Crystal  Symmetry  System  Theory  Remark  Electron affinity [eV]
TaNbO$_5$  #11  (010) slab, 5.7 Å thick film  DFT-PBE  -  3.8
ordered Sc$_{0.5}$Al$_{0.5}$N  -  (11$\bar{2}$0) thin film, ≈9-Å-thick layer, film plane {110} in the underlying cubic frame, outermost Al exchanged for Ga  PW91  -  2.8
RbLuOS  R3m  (11-20) surface, 3.7 Å film  DFT-PBEsol  -  1.6
Hf2ZrS6  -  sheet  DFT-PBE  -  5.1
ordered Ga$_{0.8}$Al$_{0.2}$As  #82  (100) slab, 18.2 Å thick film  DFT-PBEsol  -  3.6
ordered W$_{0.5}$Mo$_{0.5}$S$_{0.5}$Se$_{1.5}$  #31  2D form, number of layers: 1  HSE06@PBE  doubtful  3.2
MgCd$_2$Te$_3$  #156  (11$\bar{2}$0) slab, 9.3 Å thick film  DFT-PBE  -  3.8
Ga$_3$SbAs$_2$  #156  (11$\bar{2}$0) slab, 8.4 Å thick film  PBE+D3(BJ)  -  3.8